{"formula": "GeIn2Li2S6", "sg": "Cc", "case": "positive charge carriers (holes)", "xc": "HSE06+SOC", "maximum PF/τ at 600 K [×10¹⁰ W/(m K² s)]": 21, "maximum PF/τ at 900 K [×10¹⁰ W/(m K² s)]": 30}
{"formula": "lithium tungsten oxide (Li2WO4)", "sg": "R-3", "xc": "r²SCAN", "Froehlich coupling parameter of the electron polaron": 8.68}
{"formula": "amorphous Sb25In10Te49Se16", "xc": "r2SCAN with HSE06's shift", "remark": "a learned potential made the glass; this method failed a lab check: Tauc gap, between like materials", "calculated Tauc gap [eV]": 0.879}
{"formula": "AgBiZrS4", "sg": "Imma", "xc": "r²SCAN", "polaronic hole mass [m0]": 0.72}